{"compound": "aqueous-phase complexation reaction NbO(OH)3(H2O)2 + C2H4O2 ⇌ NbO(C2H3O2)(OH)2(H2O) + 2 H2O", "system": "ligand, in any protonation state: acetate", "method": "ωB97M-V/C-PCM//B3LYP-D4 with no outer waters", "remark": "not checked against measurements, and ωB97M-V/SMD's mean absolute error on binding constants is 8.1 log units", "log K value for the reaction at 25 °C": 3.8}
{"compound": "reaction Al(iPr-amd)(C2H5)2* → Al(iPr-amd)(C2H5)* + C2H5* on Al/Ni-terminated NiAl(110)", "system": "iPr-amd: N,N'-diisopropylacetamidinate", "method": "harmonic transition-state theory on rev-vdW-DF2", "remark": "this method missed its lab check on barriers", "base-10 logarithm of the forward reaction rate constant in s⁻¹ at 200 °C": 2.6, "base-10 logarithm of the forward reaction rate constant in s⁻¹ at 300 °C": 4.1, "base-10 logarithm of the forward reaction rate constant in s⁻¹ at 400 °C": 5.1, "common logarithm of the rate constant of the back reaction in s⁻¹ per site, at 300 °C and unit coverages": 2.2, "log10 of the reaction probability per incident gas molecule at 300 °C": -6.8}
{"compound": "a-Al2O3 slab with 7.2 surface OH per nm²", "system": "isopropoxodimethylaluminium adsorbed on a full inhibitor layer of acetic acid (bound by AcOH + OH* → C2H3O2* + H2O; 5.4 per nm²), 1.11 nm² cell", "method": "transition-state theory on ωB97M-V//r2SCAN+rVV10", "remark": "not checked against measurements; one patch of a glass that a learned potential made; the reference layer relaxed to a lower form; the slab has a lower form; with estimated vibrations", "Arrhenius activation energy of molecular desorption at 250 °C [eV]": 1.46, "decadic logarithm of the molecular desorption rate constant in s⁻¹ at 150 °C": 5.4, "decadic logarithm of the molecular desorption rate constant in s⁻¹ at 250 °C": 8.7, "decadic logarithm of the molecular desorption rate constant in s⁻¹ at 350 °C": 11.0}
{"compound": "Cu-doped Σ3 (110) twist grain boundary of bcc Mo", "system": "substituting for Mo, 2.37 solute atoms per nm²", "method": "LAK + Landauer transport", "remark": "the same calculation in r2SCAN missed its lab check on pure metals' clean boundaries; may not be converged", "increase in resistance-area product over the clean boundary [fΩ m²]": 0.127, "resistance–area product (RA) [fΩ m²]": 0.918, "mean electron reflectivity [%]": 50.5, "area-normalized Landauer conductance [×10¹⁵ S/m²]": 0.5501}
{"compound": "hafnon (HfSiO4)", "system": "P dopant on a Si site, charge 0, spin 1/2, about C2 symmetry, nucleus: O with 1 P at 1.60 Å and 2 Hf at 2.22 to 2.30 Å, 1.6 Å from the atom with the most spin, mean of 2 alike", "method": "r2SCAN on HSE06 geometries", "remark": "this charge is never the stable one; in a test radical the isotropic part was over 25% off the all-electron value", "¹⁷O hyperfine coupling (A_xx + A_yy + A_zz)/3 [MHz]": -20.3, "uniaxial hyperfine constant b of the oxygen-17 nucleus (A∥ = a + 2b) [MHz]": -3.96}
{"compound": "SiH2CH3 adsorbate on a tetragonal MoSi2(112) slab with Si termination and a pre-existing F adlayer of 14.5 atoms nm⁻²", "system": "1.24 nm² cell", "method": "rev-vdW-DF2", "remark": "this method missed its lab check on clean surfaces; the surface itself rearranges; the layer has a lower arrangement that the search missed; may include a further rebuilding of the surface", "ΔE_form with CH4, SiH4 and H2 gases as the energy reference [eV]": 0.24, "adsorption energy relative to that on the clean surface (positive = destabilized) [eV]": 0.86}
{"compound": "amorphous In-Ga-Zn-O (In:Ga:Zn = 1:1:4)", "system": "O atom (bonded to 2 In and 2 Zn; 3.00 Å from the defect) at an O vacancy (charge 0; the missing O was bonded to 4 Zn; nearest metals Zn at 1.7 Å, Zn at 1.8 Å, Zn at 2.0 Å, Zn at 2.1 Å and Zn at 2.8 Å)", "method": "HSE06 on r2SCAN geometries", "remark": "such values missed their lab check; a learned potential made the glass", "oxygen-17 quadrupolar coupling C_Q [MHz]": 3.27}
{"compound": "pyridine adsorbed on TiN(111), with a full layer of NH in the places of the next N", "system": "coverage 1.08 per nm², intact", "method": "vdW-DF2", "remark": "not checked against measurements; an idealized termination", "adsorption energy, defined as E(adsorbate/surface) − E(surface) − E(free adsorbate) [eV]": -0.43}